Calculated properties

crystal, symmetry, method, volume per atom [Å³/atom]
rock salt CaSe, "Fm-3m, No. 225", PET-OMAD-S (machine-learned potential), 25
hexagonal In1 S2 Ta1, "P63/mmc, No. 194", PBEsol, 20